Calculated properties

Within HISS, SrPdBi2O6 (space group R3) is found to have a calculated largest energy gap near the Fermi level of 3.035 eV and a calculated E_LUMO − E_HOMO of 3.035 eV.
A V_Ra^× center in In2RaP2 (space group P6_3/mmc) (30 atoms per supercell) was studied in EV93, where its calculated largest energy gap near the Fermi level equals 0.326 eV and its calculated E_LUMO − E_HOMO equals 0.000 eV.
Al6PAsSb4 (space group P1) was studied in DD-r2SCANH, where its calculated largest energy gap near the Fermi level equals 1.624 eV and its calculated E_LUMO − E_HOMO equals 1.624 eV.
Within hybrid DFT (HSE06), a Se_P center in In4PAs3 (space group Pm) (site fraction 1/4) is found to have a calculated largest energy gap near the Fermi level of 0.457 eV and a calculated E_LUMO − E_HOMO of 0.000 eV.
A neutral Se interstitial in CaMg5Se6 (space group C2/m) (36-atom cell) was studied in GW (G0W0@PBE), where its calculated largest energy gap near the Fermi level equals 3.035 eV and its calculated E_LUMO − E_HOMO equals 3.035 eV.
A V_Na^× center (6-fold site) in Na3Fr2Br5 (space group C2/m) (30 atoms per supercell) was studied in DFT (LDA), where its calculated largest energy gap near the Fermi level equals 3.504 eV and its calculated E_LUMO − E_HOMO equals 0.000 eV.
Zr3Ca3Te3S2O16 (space group P1) (pair arrangement: intermediate) was studied in DFT (r2SCAN), where its calculated largest energy gap near the Fermi level equals 2.016 eV and its calculated E_LUMO − E_HOMO equals 2.016 eV.
Within hybrid DFT (HSE06), Zn4CdSe4Te (space group Cm) is found to have a calculated largest energy gap near the Fermi level of 0.670 eV and a calculated E_LUMO − E_HOMO of 0.670 eV.